Task: estimate the Boltzmann equation in r2SCAN, with Sn's mass set to 91.2 result for calcium tin oxide (CaSnO3) (space group Pnma, #62) (temperature: 300, mass of: Sn, mass: 91.2).
Answer: share of the lattice thermal conductivity that is tunnelling between modes at 300 K by the Boltzmann equation in r2SCAN, with one element's mass changed 8.44 %, share of the heat-carrying phonons' scattering that is by four-phonon collisions at 300 K by the Boltzmann equation in r2SCAN, with one element's mass changed 14.4 %, free path beyond which half of the heat is carried at 300 K by the Boltzmann equation in r2SCAN, with one element's mass changed 34.3 nm, lattice thermal conductivity along a at 300 K by the Boltzmann equation in r2SCAN, with one element's mass changed 6.74 W/(m K), lattice thermal conductivity along b at 300 K by the Boltzmann equation in r2SCAN, with one element's mass changed 7.25 W/(m K) and lattice thermal conductivity along c at 300 K by the Boltzmann equation in r2SCAN, with one element's mass changed 7.29 W/(m K)